First-principles data

When a near-interface N–H complex (N on the Si site) in SiO2/Si(001) (2.8 Å into the Si from interface 1) is calculated with HSE (remark: one site in one model; shallow levels aren't counted), the q for all E_F within the Si band gap is 0.00 e.